Q: What does PBEsol give for S1 Se2 Te1 Zn4 (space group I-42m)?
A: The me* is 0.10 m_0.

Q: What does PBE give for the N(C) defect (site 6 of 6) in C6 Si5 Sn1 (space group P3m1) (16.7% N doping)?
A: The lattice constant a is 3.131 Å, the unit-cell edge length c is 16.02 Å, the avg. dopant–NN distance (4 neighbors) is 2.080 Å and the atomic volume change ΔΩ/Ω0 is -0.727 %.